First-principles data

r2SCAN+rVV10 predicts that monoclinic Ni$_{2}$N$_{3}$O$_{3}$F$_{7}$ (#8) has a density of 3.39 g/cm³, an energy above the lowest-energy combination of other phases of 28 meV per atom and a cohesive energy of 3.81 eV atom⁻¹.